First-principles data

Formula & Symmetry & Case & Theory & Remark & Result & experimental value \\
\hline
Ni$_3$Al & Pm$\bar{3}$m & B in an interstitial position, most stable site, B next to 6 Ni, B taken from α-rhombohedral B & r2SCAN+rVV10 on rescaled r2SCAN geometries & not checked against measurements; run without spin, though r2SCAN would give the crystal moments & E$_{sol}$ (no ZPE) -0.84 eV & - \\
RuAl & Pm$\bar{3}$m & step along [1-10] on the (110) surface, unreconstructed, one layer high, from the vicinal (4 4 -1) surface with terraces 11.9 Å wide, second lowest-energy edge termination in PBEsol at midway chemical potentials, whose least coordinated atom is Ru with 7 neighbours, with 0.5 fewer Al atoms per period than the crystal and its terraces would have, for the Al atom with 9 neighbours within 3.09 Å & GGA-PBEsol & - & displacement u$_⊥$ from the bulk lattice site (normal to the vicinal plane, positive outwards) 0.02 angstrom; mean bond-length relaxation (d − d$_{bulk}$)/d$_{bulk}$ -0.4 % & - \\
a-SiO$_2$ with an OH site density of 4.1 sites/nm² & - & reaction O-H* + HfCp2Cl2 → O-Hf(C5H5)2Cl* + HCl (HfCp2Cl2 = dichlorobis(cyclopentadienyl)hafnium) at a full inhibitor layer of (dimethylamino)trimethylsilane (bound by SiMe3(NMe2) + H* → SiC3H9* + C2H7N; 2.8 per nm²), 1.45 nm² cell, gas at 10 Pa & transition-state theory on optB88-vdW//r2SCAN+rVV10 & not checked against measurements; a higher saddle may lie on the way; one patch of a glass that a learned potential made; the slab has a lower form; with estimated vibrations & log10 of the net rate per site in s⁻¹ at 150 °C, ignoring competing reactions -31.3; log10 of the net rate per site in s⁻¹ at 250 °C, ignoring competing reactions -25.9; log10 of the net rate per site in s⁻¹ at 350 °C, ignoring competing reactions -22.3 & - \\
splitting of the silicon–hydrogen bond of Si(GeH$_3$)$_2$(SiH$_3$)–H (a cluster mimicking SiGe) by the HF$_2$⁻ anion in water & - & 3 further explicit waters, etchant at 1 mol/L, associative path & ωB97M-V/SMD//B3LYP-D4 & this method missed its lab check & G$_{rel}$ of the reactant complex (RC) at 25 °C, with the infinitely separated reactants set to zero 31.1 kJ mol⁻¹; free energy of TS1 with respect to the isolated reactants at 25 °C (Si–F formation with 2 H transfers) 65.4 kJ mol⁻¹; G(adduct intermediate) − G(separated reactants) at 25 °C 59.9 kJ mol⁻¹; Gibbs free energy of TS2 (Si–H bond cleavage with H transfer) relative to the separated reactants at 25 °C 86.6 kJ mol⁻¹; Gibbs energy ΔG of the post-reactive complex relative to the reactants at infinite separation (25 °C) -37.6 kJ mol⁻¹ & - \\
Ti on Si's site in a stack of amorphous SiO2 between Ru(0001) electrodes with 1.1 more O per nm² & - & 2.6 Å from the electrode's outer plane at interface 1, at a site bonded to 4 O, 10.5×10¹³ per cm² & HSE & one site in one model; run without spin & electrons donated by the defect to the electrode (Bader) 0.01; net Bader charge of the Ti atom 2.31 e & - \\
amorphous In-Ga oxide (In:Ga = 3:1) & - & O atom (bonded to 1 In and 2 Ga; 2.98 Å from the defect) at an O vacancy (charge +2; the missing O was bonded to 1 In and 2 Ga; nearest metals Ga at 2.1 Å, In at 2.3 Å, Ga at 2.8 Å, In at 3.4 Å and Ga at 3.4 Å) & HSE06 on r2SCAN geometries & such values missed their lab check; a learned potential made the glass; includes a lasting rearrangement of the glass & electric quadrupole coupling constant C_Q of the O-17 nucleus 3.55 MHz & - \\
amorphous InGaZnO$_4$ cooled from the melt at 270 K/ps & - & O atom (bonded to 3 Ga; to 1 In and 3 Ga without the defect; 3.61 Å from the defect) at interstitial H (charge -1; as a hydroxyl; nearest metals Ga at 2.5 Å, Ga at 2.6 Å, Zn at 2.6 Å, In at 2.7 Å and Ga at 2.8 Å) & r²SCAN & not checked against measurements; a learned potential made the glass; it may ionize in a larger cell; metals trap two of the electrons, and in HSE06 such forms are almost never as stable as charge +1; includes a lasting rearrangement of the glass; without the cell's charged background, about 0.2 eV higher per unit of positive charge; with the core hole its sign may differ & O 1s binding energy shift without final-state effects, relative to the O average in the defect-free film 0.04 eV; O 1s binding energy shift without final-state effects, relative to the same atom in the absence of the defect -0.05 eV & - \\
CH4 adsorbed on Si0.5Ge0.5(100), with OH on each dimer's Si and H on its Ge, on alternate sides of the row & - & coverage 0.82 per nm², intact & RPBE-D3//r2SCAN+rVV10 & not checked against measurements; one random arrangement of the alloy & E$_{ads}$ (negative for stable adsorption) -0.15 eV & - \\
hexagonal La2O3 & P-3m1 & C on O's site, in its lowest form at each charge & HSE & the supercell may bias an open shell's anisotropy; not checked against measurements & formation energy sensitivity to equibiaxial tensile strain in the (001) plane for the defect with charge 0, ∂E$_{form}$/∂ε -51 meV/%; strain sensitivity of the defect formation energy under [100] uniaxial tensile stress, signed minimum over orientations (q = 0) -19 meV/%; dE_f/dε for uniaxial stress ∥ [100] (ε > 0 in tension, q = 0, max. over orientations) 2 meV/% & - \\
nitrided SiO2 on the polar faces of 4H-SiC & - & Si atom (bonded to 1 N at 1.76 Å and 3 C at 1.87 to 1.91 Å; 0.7 Å into the 4H-SiC from the interface at the Si face (0001) of 4H-SiC) in a stack & r2SCAN ΔSCF on HSE06 geometries & atoms' shifts narrowly missed their lab check; one small model of the interface; the frozen core made Si's shifts 12% too large in test molecules & Si 2p BE shift (reference: mean peak position inside the 4H-SiC) 0.36 eV & - \\
Al-site Sc at the commensurate Al$_3$Sc(111)/TaN(0001) heterointerface, with TaN in the WC structure type and N-terminated & - & one antisite atom per 0.87 nm², matched at 1:4 surface cells, rotated by 0°, TaN strained by -1.6% and -1.6% & r²SCAN & not checked against measurements; an idealized interface, with no sites tried inside the TaN; the conductor would break within itself first; the fracture surfaces are metastable & E$_{seg}$,FS (antisite, bulk Al$_3$Sc substitutional site to Al$_3$Sc fracture surface, negative if bound) -0.68 eV & - \\
[NbO(C$_2$H$_3$O$_2$)(OH)$_2$(H$_2$O)] (solvent: water) & - & distorted octahedral, singlet, ligand bound by 2 carboxyl O; ligand, in any protonation state: acetate & B3LYP-D4/C-PCM with no outer waters & - & length of the O–H bond to the most positive H atom 0.971 angstrom; E$_{ZPE}$ 270.7 kJ mol⁻¹; CN(Nb) 6 & - \\
beta-Ga2O3 & C2/m & N on O's site, on the 4i site with 3 Ga neighbours at a mean 1.87 Å & r2SCAN with HSE06 band edges & the host's gap may be too narrow; this method missed its lab check & (+/0) thermodynamic transition level above the valence band edge 1.39 eV; (+/0) thermodynamic transition level below the conduction band edge 2.81 eV; (0/-) thermodynamic transition level above the valence band edge 3.03 eV; (0/-) thermodynamic transition level below the conduction band edge 1.16 eV & Ga2O3 (β, C2/m): defect level above the valence band 0.165 eV (film, for N, acceptor) \\
H elimination from adsorbed cyclo[CCHCHCHCHCH] to adsorbed cyclo[CCCHCHCHCH] plus adsorbed H on the Al-terminated Al$_3$Ti(110) surface & - & - & optB88-vdW//rev-vdW-DF2 & the same calculation in rev-vdW-DF2 missed its lab check & activation energy from the adsorbed reactant 0.90 eV & - \\
RhSi & Pnma & Rh self-interstitial & RPBE & the same calculation in r2SCAN missed its lab check on diffusion in compounds & migration barrier along b 0.86 eV; activation energy Q for diffusion ∥ b, defect formation energy plus migration barrier, stoichiometric compound at 300 °C 3.88 eV & - \\
gas-phase dissociation Rh(MeCp)(cod)⁻ → Rh(cod) + MeCp⁻ & - & cod: 1,5-cyclooctadiene & ωB97M-V//ωB97X-D3(BJ) & not checked against measurements; the ion is at best metastable & dissociation energy at 0 K 2.00 eV & - \\
Ge-doped tetragonal Hf$_{0.5}$Zr$_{0.5}$O$_2$ (P42/nmc) with 6.25% of the cation sites substituted & - & clamped to the polar phase's (001) plane at 0% biaxial strain, in its own lowest orientation, one quasi-random Hf15Zr15Ge2O64 cell & LDA & not checked against measurements; the tetragonal cell is distorted, and is tetragonal only on average & pseudocubic lattice parameter, shortest axis 4.977 angstrom; intermediate pseudocubic lattice parameter 5.013 angstrom; longest pseudocubic lattice parameter 5.214 angstrom & - \\
Ta$_2$N & P$\bar{3}$1m & O in an interstitial position, another low site, O next to 4 Ta and 3 N, 1.64 Å from the nearest ideal Ta site & r²SCAN & - & net Bader charge of oxygen -1.29 e; O Bader volume 8.1 Å3 & - \\
Cl-precovered Mo(110) (8.9 Cl per nm²) with adsorbed SiH$_3$SiH$_2$ & - & 1.12 nm² cell & RPBE//rev-vdW-DF2 & the same calculation in rev-vdW-DF2 missed its lab check on clean surfaces; an adsorbed state may be short-lived & formation energy ΔE$_f$ with respect to gaseous SiH$_4$ and H$_2$ 1.07 eV; change in adsorption energy relative to the clean surface (positive = weaker binding) 2.67 eV & - \\
baddeleyite (ZrO$_2$) & - & substitutional Rh impurity at the Zr site, net spin 2 μB at charge +1 and 1 μB at charge 0 & r²SCAN & - & ΔQ (+1/0) 1.58 amu^½ Å; peak atomic displacement for the +1/0 charge-state pair 0.12 angstrom & - \\
clean CoSi$_2$(111) surface with Si–Co–Si trilayer termination & - & N atom (bonded to 2 C and Si, and to Si of the surface; one of 2 alike) of intact adsorbed SiMe2(NMe2)2, coverage 0.91 per nm² & r2SCAN ΔSCF on r2SCAN+rVV10 geometries & its lab check passed, but had no case like this & binding energy E$_b$ of the nitrogen 1s level with respect to the Fermi energy after calibration to one experimental line 400.07 eV & - \\
Ir & Fm$\bar{3}$m & H-O pair (interstitial H and O off-centre on a vacant Ir site), 108-site supercell & r²SCAN & not checked against measurements; may include binding to the vacancy beside O; only an order of magnitude, with no vibrational entropy & equilibrium log₁₀[c$_{pair}$/(c$_1$ c$_2$)] in dilute solution at 100 °C (c$_1$ and c$_2$ for unpaired atoms, all concentrations per host atom) 13.8; equilibrium log₁₀[c$_{pair}$/(c$_1$ c$_2$)] in dilute solution at 400 °C (c$_1$ and c$_2$ for unpaired atoms, all concentrations per host atom) 7.9 & - \\
AlP & F$\bar{4}$3m & perfect screw dislocation, Burgers vector 1/2⟨110⟩, line along ⟨110⟩, core structure: shuffle set, in the middle of a six-membered ring, dipole array with cores 19 Å apart & r²SCAN & not checked against measurements & lower end of the bond-angle range in the core region 90 deg; largest bond angle in the core 131 deg; lowest Voronoi volume change per atom with respect to the bulk, dislocation core -2.6 %; maximum Voronoi volumetric strain of an atom in the core, relative to bulk 1.0 % & - \\
cyclo[CH2CH2CH2CHCH] adsorbed on Cu(111) & - & - & detailed balance with unit sticking on r2SCAN+rVV10//rev-vdW-DF2 & the same calculation in rev-vdW-DF2 missed its lab check on binding energies & log₁₀ of the desorption rate coefficient in s⁻¹ at 200 °C 8.1; log₁₀ of the desorption rate coefficient in s⁻¹ at 300 °C 9.5; log₁₀ of the desorption rate coefficient in s⁻¹ at 400 °C 10.5 & - \\
the gas-phase dissociation RuCpEt(CO)2⁻ → RuCp(CO)2 + C2H5⁻ & - & - & ωB97M-V//ωB97X-D3(BJ) & not checked against measurements & dissociation energy at 0 K 2.54 eV & - \\
substitutional Ir at the Ni site 0.5 Å below the Ni/Si-terminated NiSi(111) surface & - & axes b < a < c & rev-vdW-DF2 & - & Ir z-coordinate relative to the top atoms of the clean slab (positive towards vacuum) -0.40 angstrom; displacement Δr of Ir from its nominal lattice site 0.13 angstrom; nearest Ir–Si separation 2.34 angstrom; nearest Ir–Ni separation 2.69 angstrom; Bader effective charge of Ir -1.43 e; max. host atom displacement 0.12 angstrom & - \\
bare rutile TiO2(110) & - & reaction Ti(OCH3)2* + CH3OH(g) → Ti(OCH3)3* + H* (on O) at a top Ti atom (originally bonded to 5 O), 1.15 nm² cell & r2SCAN+rVV10 & not checked against measurements; a state may be metastable; sensitive to the slab's thickness; the last uptake includes an O atom's return to its site & reaction energy of ligand uptake -1.73 eV & - \\
a-HfO$_2$ with an OH site density of 6.7 sites/nm² & - & reaction O-H* + Hf(NEtMe)4 → O-Hf(NEtMe)3* + HNEtMe (Hf(NEtMe)4 = tetrakis(ethylmethylamido)hafnium) at a full inhibitor layer of aniline (bound by aniline + OH* → C6H6N* + H2O; 4.2 per nm²), less one molecule per cell,, 1.19 nm² cell & optB88-vdW//r2SCAN+rVV10 & not checked against measurements; a surface atom is drawn up, over an unknown barrier; one patch of a glass that a learned potential made & energy change of reaction from isolated reactants to adsorbed products -0.94 eV; ΔE$_{rxn}$ (separated reactants → separated products) 0.15 eV & - \\
wurtzite Al0.67Sc0.33N with Y on 8.33% of the cation sites & - & (0001) film at +3% biaxial strain, one quasi-random Al28Sc16Y4N48 cell, uniform polarization reversal through the layered hexagonal structure & LDA & not checked against measurements & ΔE$_{sw}$ (switching barrier) 40.1 meV per formula unit; reaction energy of polarization switching, E$_{final}$ − E$_{initial}$, without dopant rearrangement 4.1 meV per formula unit & - \\
In-Ga-O in the amorphous phase (In:Ga at. ratio 2:1) & - & In atom (bonded to 6 O at 2.05 to 2.60 Å), defect-free, quenched sample 2 & LAK on r2SCAN geometries & such values missed their lab check, which had only other elements; a learned potential made the glass & indium-115 quadrupolar coupling C_Q -351 MHz & - \\
gas-phase dissociation TaCl3(NMe2) → TaCl2(NMe2) + Cl & - & - & r2SCAN-D4//ωB97X-D3(BJ) & not checked against measurements; a ground state's spin is unsure & bond dissociation energy (BDE) at 0 K 4.68 eV & - \\
gas-phase reaction AlBr3(SMe2) → AlBr3 + Me2S & - & - & PBE0-D3(BJ) & - & initial-state Al-S bond length for the ligand that is lost 2.386 angstrom; summed Wiberg-Mayer bond order to the departing ligand 0.52; relaxed bond stiffness (inverse compliance) of the bond being cleaved 97 N/m; net charge on the dissociating ligand in the undissociated reactant from Bader analysis 0.04 e; vertical bond dissociation energy, electronic energy only 165 kJ mol⁻¹ & - \\